Simulation summary

Formula	Symmetry	System	Functional	Remark	Equilibrium activation energy for diffusion by the Ti vacancy mechanism, relative to its most stable site (Ti-rich limit) [eV]	Activation energy for Ti-vacancy-mediated diffusion at equilibrium under Si-rich conditions, referenced to the most stable site [eV]
titanium disilicide (TiSi₂)	Cmcm	Fe solute, rich limits set by the pure elements or spontaneous vacancies, ignoring other compounds	PBEsol on r²SCAN geometries	the same calculation in r2SCAN missed its lab check; this route is in doubt	9.53	5.34